First-principles data

- surface reaction CC(O)CHCO_ads → CHC(C)O_ads + CO_ads over Rh(211): rev-vdW-DF2 breaking C–C bond length in the transition state 1.73 Å, TS imaginary mode frequency with a frozen slab (absolute value) 368 cm-1, net adsorbate charge at the transition state from Bader analysis -0.69 e, ZPE(TS) − ZPE(reactant state) -0.08 eV